Calculated properties

When Pb2SnCl6 in P21/c is calculated with r2SCAN+rVV10, the ΔEf is -1.4 eV atom⁻¹.
We ran r²SCAN on LiMo2Al5 in P4/mmm, no. 123 and found that its average volume per atom is 15 Å³ per atom.
We ran r²SCAN on FeSeS in Pmn21, no. 31 and found that its average volume per atom is 15 Å³ per atom.
We ran GGA-PBEsol on Pd8Pt11Zn5 in P4/mmm and found that its computed VBM–CBM gap is 0.0 eV.